KAuGe (potassium gold germanide) (P213) / r²SCAN / total magnetic moment per atom 0.00 Bohr magnetons per atom
Zn2PI (Pna21), temperature: 300 / Boltzmann equation in the hybrid HSE06 / average κL at room temperature (HSE06, BTE) 0.64 W/(m K) / smallest eigenvalue of κ_lat (HSE06, phonon BTE, T = 300 K) 0.58 W/(m K) / anisotropy factor κ_lat(max)/κ_lat(min) at room temperature from the BTE with the HSE06 hybrid functional 1.18 / average phonon linewidth-to-frequency ratio at room temperature from the Boltzmann transport equation with HSE06 7.86 % / relative coherence contribution to the lattice thermal conductivity at room temperature (BTE, HSE06) 35.88 %
ScBe2B (Cmcm), spin-orbit: if heavy / r²SCAN with the coupling to phonons / linear specific heat coefficient γel (r2SCAN, incl. any SOC correction) 4.24 mJ/(mol K²)
Fe2O3 (iron oxide) (C2/m) / HSE / maximum atomic magnetic moment μ_max 3.85 μB / magnetisation μ0M 0.00 T / ferromagnetic stabilization energy relative to the lowest competing magnetic order -241 meV per magnetic atom [expt.: Fe2O3 (α, corundum, R-3c): ordered moment = 5 μB (for Fe, approximate, neutron diffraction); Fe2O3 (γ, Fd-3m): saturation magnetisation = 0.5 T (powder, acicular recording particles, rounded value)]
NaLuFeH6 (sodium lutetium iron hydride) (F-43m), temperature: 300, mass of: Na, mass: 6.9 / Boltzmann equation in PET-MAD, on a structure that the potential relaxed and DFT didn't, with Na's mass set to 6.9 / κC/(κP + κC) at room temperature (MLIP-based phonon BTE, mass substitution on one element) 1.00 % / MLP-BTE ratio of four-phonon to total scattering for heat-conducting modes at room temperature, with the mass of one atomic species altered 6.0 % / phonon mean free path at 50% cumulative lattice thermal conductivity at room temperature (BTE, machine-learning potential, one element's mass changed) 104.2 nm / a-axis phonon thermal conductivity κph at room temperature (Boltzmann transport, machine-learned force field, one element's mass artificially changed) 14.16 W/(m K) / BTE-calculated LTC along the b axis at room temperature using a machine-learned force field with one element assigned a different mass 14.16 W/(m K) / c-axis κL at room temperature (MLIP, phonon BTE, one element's mass modified) 14.16 W/(m K)
Ba4Zn4Sn18Ge (barium zinc tin germanide) (I-43m), temperature: 600, bands: hse06, carriers: holes, doping: 19 / phonons at Γ and the response to a field (r²SCAN) / zero-frequency dielectric constant ε(0) given to AMSET 39.1 / effective polar phonon energy 8 meV
GaAlI4 (P212121) / r²SCAN / total magnetic moment per atom 0.00 Bohr magnetons per atom
Ge4N9W3 (P-6m2) / r²SCAN, from the optical spectrum / intraband plasma frequency 2.26 eV